DFT results

Q: What does r2SCAN meta-GGA give for (100) cleavage through a layer of substitutional Cu on Mo sites in Mo (space group Im3̄m, cubic) (2.52 Cu per nm² or 1 per 4 primitive cells of the plane, neutral cell, cut between atomic planes 1.58 Å apart) (remark: this method missed its lab check; r2SCAN probably overstates the clean faces' magnetism)?
A: The change in relaxed ideal work of fracture per Cu atom (energy at the new surface minus that in the bulk, negative if embrittling) is -1.94 eV and the relative change in relaxed work of separation with respect to the pure crystal is -11.5 %.